Computed values

We ran r2SCAN on cubic NiSbSe (P2₁3, cubic) and found that its rms displacement along one axis at 298 K (Ni) is 0.079 Å, its rms displacement along one axis at 298 K (Sb) is 0.078 Å and its rms displacement along one axis at 298 K (Se) is 0.078 Å.
When monoclinic RuFeTe₄ (P2/m, monoclinic) is calculated with r2SCAN, the rms displacement along one axis at 298 K (Fe) is 0.062 Å, the rms displacement along one axis at 298 K (Ru) is 0.057 Å and the rms displacement along one axis at 298 K (Te) is 0.063 Å.
We ran r2SCAN on tetragonal ZnK₃H₅ (I4/mcm, tetragonal) and found that its rms displacement along one axis at 298 K (K) is 0.161 Å, its rms displacement along one axis at 298 K (Zn) is 0.133 Å and its rms displacement along one axis at 298 K (H) is 0.222 Å.
When Zn3GaRhO6 (R3m) is calculated with r2SCAN, the rms displacement along one axis at 298 K (Zn) is 0.081 Å, the rms displacement along one axis at 298 K (Ga) is 0.068 Å, the rms displacement along one axis at 298 K (Rh) is 0.055 Å and the rms displacement along one axis at 298 K (O) is 0.076 Å.
When double perovskite BiYSr₂O₆ is calculated with r2SCAN, the rms displacement along one axis at 298 K (Sr) is 0.088 Å, the rms displacement along one axis at 298 K (Y) is 0.064 Å, the rms displacement along one axis at 298 K (Bi) is 0.056 Å and the rms displacement along one axis at 298 K (O) is 0.094 Å.
When orthorhombic Fe₂K₃Se₄ (Pnma, orthorhombic) is calculated with r²SCAN+rVV10, the rms displacement along one axis at 298 K (K) is 0.152 Å, the rms displacement along one axis at 298 K (Fe) is 0.116 Å and the rms displacement along one axis at 298 K (Se) is 0.127 Å.
We ran r2SCAN on orthorhombic Mn₂CaPN (Cmcm, orthorhombic) and found that its rms displacement along one axis at 298 K (Ca) is 0.080 Å, its rms displacement along one axis at 298 K (Mn) is 0.072 Å, its rms displacement along one axis at 298 K (P) is 0.074 Å and its rms displacement along one axis at 298 K (N) is 0.080 Å.
When orthorhombic Zn₂AgF₅ (Cmcm, orthorhombic) is calculated with r2SCAN, the rms displacement along one axis at 298 K (Ag) is 0.152 Å, the rms displacement along one axis at 298 K (Zn) is 0.102 Å and the rms displacement along one axis at 298 K (F) is 0.133 Å.
We ran r²SCAN+rVV10 on PuBr3-type neodymium(III) bromide and found that its rms displacement along one axis at 298 K (Nd) is 0.109 Å and its rms displacement along one axis at 298 K (Br) is 0.118 Å.
When tetragonal ZnSrAsF (P4/nmm, tetragonal) is calculated with r2SCAN, the rms displacement along one axis at 298 K (Sr) is 0.095 Å, the rms displacement along one axis at 298 K (Zn) is 0.107 Å, the rms displacement along one axis at 298 K (As) is 0.091 Å and the rms displacement along one axis at 298 K (F) is 0.102 Å.
When Bi(BF4)3 (P63/m) is calculated with r2SCAN, the rms displacement along one axis at 298 K (Bi) is 0.108 Å, the rms displacement along one axis at 298 K (B) is 0.116 Å and the rms displacement along one axis at 298 K (F) is 0.164 Å.
We ran r2SCAN on rhombohedral ReTm₆O₁₂ (R3̄, rhombohedral) and found that its rms displacement along one axis at 298 K (Tm) is 0.067 Å, its rms displacement along one axis at 298 K (Re) is 0.055 Å and its rms displacement along one axis at 298 K (O) is 0.081 Å.
When orthorhombic AuCdCsS₂ (Cmme, orthorhombic) is calculated with r²SCAN+rVV10, the rms displacement along one axis at 298 K (Cs) is 0.169 Å, the rms displacement along one axis at 298 K (Cd) is 0.152 Å, the rms displacement along one axis at 298 K (Au) is 0.144 Å and the rms displacement along one axis at 298 K (S) is 0.143 Å.
When hexagonal Ru₂TmBa₃O₉ (P6₃/mmc, hexagonal) is calculated with r2SCAN, the rms displacement along one axis at 298 K (Ba) is 0.088 Å, the rms displacement along one axis at 298 K (Tm) is 0.059 Å, the rms displacement along one axis at 298 K (Ru) is 0.056 Å and the rms displacement along one axis at 298 K (O) is 0.092 Å.
When MgHgZn2Se4 (I-42m) is calculated with r²SCAN+rVV10, the rms displacement along one axis at 298 K (Mg) is 0.122 Å, the rms displacement along one axis at 298 K (Hg) is 0.155 Å, the rms displacement along one axis at 298 K (Zn) is 0.124 Å and the rms displacement along one axis at 298 K (Se) is 0.111 Å.
We ran r2SCAN on monoclinic Cu₂GdO₄ (C2/c, monoclinic) and found that its rms displacement along one axis at 298 K (Gd) is 0.064 Å, its rms displacement along one axis at 298 K (Cu) is 0.066 Å and its rms displacement along one axis at 298 K (O) is 0.076 Å.
When monoclinic aluminium selenide (Cc, monoclinic) is calculated with r²SCAN+rVV10, the rms displacement along one axis at 298 K (Al) is 0.102 Å and the rms displacement along one axis at 298 K (Se) is 0.105 Å.
When rhombohedral RuNiBa₂O₆ (R3̄m, rhombohedral) is calculated with r²SCAN+U, the rms displacement along one axis at 298 K (Ba) is 0.088 Å, the rms displacement along one axis at 298 K (Ni) is 0.069 Å, the rms displacement along one axis at 298 K (Ru) is 0.063 Å and the rms displacement along one axis at 298 K (O) is 0.097 Å.
We ran r2SCAN on spinel sodium molybdate and found that its rms displacement along one axis at 298 K (Na) is 0.109 Å, its rms displacement along one axis at 298 K (Mo) is 0.080 Å and its rms displacement along one axis at 298 K (O) is 0.103 Å.
We ran r2SCAN on monoclinic UBa₂Li₂S₅ (C2/m, monoclinic) and found that its rms displacement along one axis at 298 K (Li) is 0.130 Å, its rms displacement along one axis at 298 K (Ba) is 0.108 Å, its rms displacement along one axis at 298 K (U) is 0.084 Å and its rms displacement along one axis at 298 K (S) is 0.102 Å.
We ran r²SCAN+rVV10 on orthorhombic MnSbSe₂Br (Pnma, orthorhombic) and found that its rms displacement along one axis at 298 K (Mn) is 0.125 Å, its rms displacement along one axis at 298 K (Sb) is 0.121 Å, its rms displacement along one axis at 298 K (Se) is 0.106 Å and its rms displacement along one axis at 298 K (Br) is 0.127 Å.
When tetragonal MoMg₂O₄ (P4₁22, tetragonal) is calculated with r²SCAN+U, the rms displacement along one axis at 298 K (Mg) is 0.072 Å, the rms displacement along one axis at 298 K (Mo) is 0.060 Å and the rms displacement along one axis at 298 K (O) is 0.073 Å.
When H-lanthanum borate is calculated with r2SCAN, the rms displacement along one axis at 298 K (La) is 0.076 Å, the rms displacement along one axis at 298 K (B) is 0.081 Å and the rms displacement along one axis at 298 K (O) is 0.105 Å.
When CuZnPtO4 (Imma) is calculated with r2SCAN, the rms displacement along one axis at 298 K (Cu) is 0.074 Å, the rms displacement along one axis at 298 K (Zn) is 0.078 Å, the rms displacement along one axis at 298 K (Pt) is 0.056 Å and the rms displacement along one axis at 298 K (O) is 0.076 Å.
When orthorhombic SnMnAgSe₄ (Imma, orthorhombic) is calculated with r2SCAN, the rms displacement along one axis at 298 K (Ag) is 0.142 Å, the rms displacement along one axis at 298 K (Mn) is 0.113 Å, the rms displacement along one axis at 298 K (Sn) is 0.118 Å and the rms displacement along one axis at 298 K (Se) is 0.115 Å.
We ran r2SCAN on SrGa2B2O7 (Cmcm) and found that its rms displacement along one axis at 298 K (Sr) is 0.093 Å, its rms displacement along one axis at 298 K (Ga) is 0.077 Å, its rms displacement along one axis at 298 K (B) is 0.091 Å and its rms displacement along one axis at 298 K (O) is 0.100 Å.
We ran r2SCAN on orthorhombic CoZrSi (Pnma, orthorhombic) and found that its rms displacement along one axis at 298 K (Zr) is 0.063 Å, its rms displacement along one axis at 298 K (Co) is 0.066 Å and its rms displacement along one axis at 298 K (Si) is 0.066 Å.
We ran r2SCAN on hexagonal CoCaOS (P6₃mc, hexagonal) and found that its rms displacement along one axis at 298 K (Ca) is 0.097 Å, its rms displacement along one axis at 298 K (Co) is 0.091 Å, its rms displacement along one axis at 298 K (O) is 0.094 Å and its rms displacement along one axis at 298 K (S) is 0.091 Å.
We ran r²SCAN+rVV10 on trigonal molybdenum sulfide selenide (P3̄m1, trigonal) and found that its rms displacement along one axis at 298 K (Mo) is 0.069 Å, its rms displacement along one axis at 298 K (Se) is 0.078 Å and its rms displacement along one axis at 298 K (S) is 0.079 Å.
We ran r2SCAN on ZnCr5S8 (I-4m2) and found that its rms displacement along one axis at 298 K (Zn) is 0.090 Å, its rms displacement along one axis at 298 K (Cr) is 0.080 Å and its rms displacement along one axis at 298 K (S) is 0.080 Å.
We ran r2SCAN on K2MgV2O7 (P42/mnm) and found that its rms displacement along one axis at 298 K (K) is 0.166 Å, its rms displacement along one axis at 298 K (Mg) is 0.109 Å, its rms displacement along one axis at 298 K (V) is 0.099 Å and its rms displacement along one axis at 298 K (O) is 0.135 Å.
When Ag2Mn(BO3)2 (R-3) is calculated with r²SCAN+U, the rms displacement along one axis at 298 K (Ag) is 0.106 Å, the rms displacement along one axis at 298 K (Mn) is 0.065 Å, the rms displacement along one axis at 298 K (B) is 0.075 Å and the rms displacement along one axis at 298 K (O) is 0.087 Å.